First-principles data

| Compound | Space group | Case | Functional | Remark | Result |
|---|---|---|---|---|---|
| Fe2NiTe2 | - | Co substituting for Fe in a sheet, 1 in 8 | DFT-PBEsol | - | energy of substitution -0.03 eV |
| ZrI2 | - | neutral I vacancy (site 2 of 2) in a sheet, 36-atom cell | vdW-DF2 | - | E_vac − E_CBM 4.05 eV |
| ZnHgC4N4Se4 | P1 | neutral point defect V_N, 28 atoms per supercell | hybrid DFT (HSE06) | - | theoretical largest eigenvalue gap in the neighborhood of the Fermi level 1.754 eV; theoretical highest occupied to lowest unoccupied eigenvalue gap 1.754 eV; net magnetic moment of the simulation cell (spin only) 1 μ_B; maximum atom-resolved spin moment 0.432 μ_B |
| Ta2NbB4 | P1 | - | DFT (r2SCAN) | - | ρ 11.41 g/cm3; average nearest-neighbor distance 2.066 Å; unit-cell edge length a 4.548 Å; b-axis lattice constant 4.549 Å; c-axis lattice parameter 7.375 Å; mean Ta–neighbor distance (7 nearest neighbors) 2.415 Å |
| BaSbAs | P21/m | (010) surface, 4.3 Å film | hybrid DFT (HSE06) | - | theoretical E_gap 0.00 eV |
| MgSb2P2O10 | P1 | point defect C_P (site 1 of 2), substituted fraction x = 1/6 | r²SCAN+D3(BJ)-ATM | - | net magnetic moment of the simulation cell (spin only) 1 μ_B; maximum atom-resolved spin moment 0.169 μ_B |
| Fr5HF4(001) | I4/m | t_film = 6.1 Å | DFT (r2SCAN) | - | E_surf 0.12 J m⁻² |
| V2Mo2S7Te | P3m1 | neutral point defect Te_S (site 6 of 7), 36 atoms per supercell | r²SCAN+D3(BJ) | doubtful | electronic density of states near the Fermi level (within about 0.4 eV) 0.206 states/eV per atom |
| Ag8Ni(110) | I4/mmm | t_film = 6.0 Å | hybrid DFT (HSE06) | - | electronic density of states near the Fermi level (within about 0.2 eV) 0.303 states/eV per atom |
| Al2SSe2(010) | Imm2 | t_film = 11.3 Å | hybrid DFT (HSE06) | - | E_surf 0.55 J m⁻² |
| ordered Cd0.25Zn0.75Te | Pmm2 | - | SCAN+rVV10 | - | theoretical largest eigenvalue gap in the neighborhood of the Fermi level 1.283 eV; theoretical highest occupied to lowest unoccupied eigenvalue gap 1.283 eV |
| Zr6PdIn | Pm-3 | neutral Pd vacancy, 32-atom cell, from the pure elements | MACE-MPA-0 (machine-learned potential) | - | ΔE_f 3.47 eV |
| rock salt YS(001) | Fm-3m | t_film = 16.4 Å | DFT (r2SCAN) | - | average nearest-neighbor distance 2.698 Å; slab thickness d between the centres of the outermost atoms 14.15 Å; minimum atomic pair distance r_min 2.603 Å |
| Zn3Hg2Se3Te2 | Cm | - | r²SCAN+D3(BJ)-ATM | - | CBM effective mass 0.05 m0 |
| Ga2S2Te | I4_1md | point defect Se_Ga, substituted fraction x = 1/12 | vdW-DF2 | doubtful: it includes the strain energy of another functional's geometry | energy of substitution 3.20 eV |
| V3Ti2C4(001) | C2/m | t_film = 12.7 Å | HISS | - | electronic density of states near the Fermi level (within about 0.2 eV) 0.327 states/eV per atom |